Calculated properties

* TmPt9Bi2 [No. 164]: r²SCAN shear modulus 40 GPa, tensile modulus 112 GPa
* VW [No. 221]: GGA-PBEsol shear modulus 77 GPa, tensile modulus 210 GPa
* LiThBiTe [P-3m1]: r2SCAN+D4 shear modulus 14 GPa, tensile modulus 36 GPa
* Hf2AlC MAX phase [P63/mmc]: r²SCAN shear modulus 114 GPa, tensile modulus 272 GPa
* AuAl [No. 62]: DFT-LDA shear modulus 26 GPa, tensile modulus 72 GPa
* Sc3Zr7W2N12 [No. 12]: r²SCAN shear modulus 155 GPa, tensile modulus 389 GPa
* RuPd [P4/nmm]: r²SCAN shear modulus 117 GPa, tensile modulus 300 GPa
* BaSr9Be4Ti2N12 [No. 11]: r²SCAN shear modulus 32 GPa, tensile modulus 85 GPa
* Ba2MgO2F2 [No. 139]: r²SCAN shear modulus 37 GPa, tensile modulus 96 GPa
* Ti5Si3O [No. 193]: r²SCAN shear modulus 126 GPa, tensile modulus 304 GPa
* In2V2O7 [Fd-3m]: r²SCAN shear modulus 60 GPa, tensile modulus 165 GPa
* CsPd9Sb4 [No. 140], treated as non-magnetic: r²SCAN shear modulus 21.9 GPa, tensile modulus 61.9 GPa